DFT results

Within PET-OMat-S (machine-learned potential), BaCa<sub>7</sub>Zn<sub>4</sub>S<sub>12</sub> [Pm, #6] is found to have a formation energy of -1.61 eV per atom.
hexagonal GaTe was studied in r2SCAN+D3(BJ)-ATM, where its shear modulus (Hill average) equals 15.95 GPa, its Young's modulus (Hill average) equals 39.25 GPa, its elastic constant C11 equals 79.86 GPa, its elastic constant C12 equals 19.76 GPa and its elastic constant C13 equals 7.17 GPa.
Cd<sub>2</sub>Zn<sub>2</sub>S<sub>3</sub>Se [Pmm2, #25] was studied in MS2, where its electron effective mass equals 0.16 electron masses.
VSi5C6 [P-4m2] (+0.75% uniaxial strain along [001]) was studied in AM05, where its density of states within about 0.4 eV of the Fermi level equals 0.206 states/eV per atom.
Within DFT-PBEsol, CuGaO2 [R3m] (+0.75% uniaxial strain along [11-20]) is found to have a mean transverse strain of -0.334 %.
Within DFT-r2SCAN, Al<sub>3</sub>B<sub>5</sub>N<sub>8</sub> [Cm, #8] (+2% strain applied along the [100] axis) is found to have a volume of 7.6 Å³ per atom.
InGaAlP<sub>3</sub> [P3m1, #156] was studied in DFT-PBEsol (remark: doubtful), where its mean electronic relative permittivity equals 10.10 and its long-wavelength refractive index (mean over directions) equals 3.178.
GaBP2 [P3m1] (+0.8% biaxial strain in the (0001) plane) was studied in PET-OMat-S (machine-learned potential), where its lowest optical phonon at the zone centre (negative if imaginary) equals 120.6 cm⁻¹.